In experiments on CuO (tenorite, C2/c), the size of the birefringence is 0.54 (single crystal) and the refractive index is 2.63 (at 589 nm, single value given for biaxial crystal). Within r2SCAN+U, hexagonal CuO (space group P6_222) is found to have a calculated Kane energy of the transition across the least direct gap of 0.05 eV, a calculated height of the onset of absorption above the band gap of 0.33 eV, a birefringence at 589 nm of 0.640 and a refractive index at 589 nm of 3.43.